{"compound": "Si dangling bond back-bonded to two C and one O near the SiO2/3C-SiC(001) interface", "system": "0.7 Å into the 3C-SiC from interface 1, total charge 0, reaction: Si• + H2 → Si-H + H", "method": "HISS", "remark": "one path at one site in one model; the same calculation in HSE06 missed its lab check", "relative energy of the initial state (zero: separated neutral dangling bond and H2 gas molecule) [eV]": 0.25, "relative energy of the transition state (zero: separated neutral dangling bond and H2 gas molecule) [eV]": 0.93, "final-state energy, E_FS, with the bare neutral dangling bond and H2 in the gas phase as the energy zero [eV]": 0.82, "E(separated products) − E(separated reactants) [eV]": 0.65}